First-principles data

HSEsol run on Cu2SnSiO6 (Pmm2) (remark: not the ground state) finished: total magnetic moment per atom = 0.20 μ_B/atom
r2SCAN+rVV10 run on orthorhombic MnPt₂ intermetallic (Immm) (remark: not the ground state) finished: total magnetic moment per atom = 1.38 μ_B/atom
PBEsol run on FrRuCl6 (R-3) (remark: not the ground state) finished: total magnetic moment per atom = 0.38 μ_B/atom
r2SCAN run on tetragonal Co₂CuAl intermetallic (I4/mmm) finished: total magnetic moment per atom = 0.73 μ_B/atom